First-principles data

1. Pt (Fm3̄m), Si on Pt's site at the intrinsic stacking fault on (111): PBEsol on r²SCAN geometries (remark: not checked against measurements; a lower structure may be missing) segregation energy (on the site nearest the fault plane, negative if bound) 0.144 eV
2. C (Fd3̄m), B on C's site at the intrinsic stacking fault on (111), charge 0, with its carrier, as in a heavily doped crystal: PBEsol on rescaled r²SCAN geometries (VASP) (remark: not checked against measurements) segregation energy (on the site nearest the fault plane, negative if bound) -0.197 eV
3. Sb substituting for one Al atom at a depth of 2.9 Å in Al-terminated NiAl(100): RPBE on rescaled rev-vdW-DF2 geometries (remark: the same calculation in rev-vdW-DF2 missed its lab check on pure metals) segregation energy (from the like site 5.7 Å deep, negative if this site is favored) -0.07 eV
4. ZnS (F4̄3m), F on S's site at the intrinsic stacking fault on (111), charge +1: HSE06 on r²SCAN geometries (remark: not checked against measurements) segregation energy (on the site nearest the fault plane, negative if bound, from the side of the polar fault on which the guest's energy is lower) -0.002 eV, segregation energy (on the lowest site near the fault, negative if bound, from the side of the polar fault on which the guest's energy is lower) -0.019 eV
5. Si (P6₃/mmc), V on Si's site at the I3 (T2) stacking fault on (0001), charge +1: HSE06 on r²SCAN geometries (remark: not checked against measurements; the cell has little or no gap; the charge may not stay on the guest; the cell has no gap, so the charge may not stay on the guest) segregation energy (on the site nearest the fault plane, negative if bound) 0.045 eV, segregation energy (on the lowest site near the fault, negative if bound) 0.020 eV
6. substitutional Ag at the Ti site 0.2 Å below the Si/Ti-terminated Ti₅Si₃(0001) surface: RPBE on rescaled rev-vdW-DF2 geometries (remark: the same calculation in rev-vdW-DF2 missed its lab check on pure metals; reference state: not fully relaxed) segregation energy (from the like site 5.1 Å deep, negative if this site is favored) -1.28 eV
7. Ag (Fm3̄m), Zr on Ag's site at the coherent twin boundary on (111): RPBE on rescaled r²SCAN geometries (VASP) (remark: not checked against measurements) segregation energy (on the site nearest the fault plane, negative if bound) 0.023 eV, segregation energy (on the lowest site near the fault, negative if bound) -0.001 eV